Calculated properties

compound	space group	system	method	remark	surface energy γ relative to the bulk crystal and gas-phase H2 [J m-2]
ordered Si0.5Ge0.5	C2/c	(001) surface plane, 5.6 Å film, hydrogen-capped	LDA	doubtful: it includes the strain energy of another functional's geometry	0.142
Sn2GeSi	R3m	(11-20) surface, 6.3 Å film, hydrogen-capped	LDA	-	0.136
SnSi2Ge3	P3m1	(11-20) surface plane, 8.1 Å film, hydrogen-capped	PBEsol	-	0.210
ordered Ge0.8Si0.2	C2/m	(100) surface plane, 17.4 Å film, hydrogen-capped	PET-OMat-S (machine-learned potential)	-	0.308
SnGeSi4	Imm2	(010) surface, 12.0 Å film, hydrogen-capped	r²SCAN	-	0.151
Si	Ia-3	(110) surface plane, 14.1 Å film, hydrogen-capped	LDA	doubtful: it includes the strain energy of another functional's geometry	-0.069
Ge2Si	I-4m2	(100) surface, 8.0 Å film, hydrogen-capped	PET-MAD-S 1.6 (machine-learned potential)	-	0.357
ordered Sn0.25Si0.75	Pmn2_1	(100) surface plane, 8.1 Å film, hydrogen-capped	r²SCAN	-	0.167
SnC	P6_3mc	(10-10) surface plane, 6.2 Å film, hydrogen-capped	PBEsol	-	-0.172
ordered Si0.5Sn0.5	Cm	(010) surface plane, 6.3 Å film, hydrogen-capped	PBEsol	-	0.248
hexagonal diamond Sn	P6_3/mmc	(0001) surface plane, 15.4 Å film, hydrogen-capped	r²SCAN+D3(BJ)	doubtful: it includes the strain energy of another functional's geometry	0.446
diamond (C)	-	(111) surface plane, 22.6 Å film, hydrogen-capped	PBE+D3(BJ)	doubtful: it includes the strain energy of another functional's geometry	-0.698
ordered Ge0.4Si0.6	C2/m	(100) surface plane, 5.7 Å film, hydrogen-capped	PBE	-	0.291
SnGe	F-43m	(110) surface, 6.6 Å film, hydrogen-capped	PET-OMAD-S (machine-learned potential)	-	0.415
3C-SiC	F-43m	(110) surface plane, 9.3 Å film, hydrogen-capped	PBE+D3	doubtful: it includes the strain energy of another functional's geometry	0.074
hexagonal-diamond Ge	-	(0001) surface plane, 10.0 Å film, hydrogen-capped	rSCAN	doubtful: it includes the strain energy of another functional's geometry	0.261
Si5C	I-4m2	(100) surface, 5.3 Å film, hydrogen-capped	PET-MAD-S 1.6 (machine-learned potential)	-	-0.155
Sn3Si	P3m1	(11-20) surface, 4.4 Å film, hydrogen-capped	PET-OMAD-S (machine-learned potential)	-	0.356
SnSi2	I4_1/amd	(101) surface plane, 8.0 Å film, hydrogen-capped	PBE	doubtful: it includes the strain energy of another functional's geometry	0.184
ordered Si0.5Ge0.25Sn0.25	R3m	(11-20) surface plane, 4.1 Å film, hydrogen-capped	PBEsol	-	0.202
Si3GeSn2	P3m1	(11-20) surface plane, 4.2 Å film, hydrogen-capped	PBE	-	0.183
ordered Ge0.125Si0.875	Cmm2	(010) surface plane, 19.0 Å film, hydrogen-capped	PBE	-	0.446
GeSi2	C2/m	(001) surface, 4.5 Å film, hydrogen-capped	LDA	doubtful: it includes the strain energy of another functional's geometry	0.069
ordered Ge0.25Si0.75	Imm2	(010) surface plane, 19.2 Å film, hydrogen-capped	PBEsol	-	0.241